Computed values

| crystal | case | theory | remark | energy difference between heaped or upright and flat-lying structures (former minus latter) [eV] |
|---|---|---|---|---|
| m-WO₃(001)-supported Mo_3 cluster (bare support) | adsorbed without reacting with the surface | r²SCAN+rVV10 | this method missed its lab check; may include a change of the surface itself; an atom lies within the surface; rests on an intact structure that is metastable against reacting with the surface | -0.29 |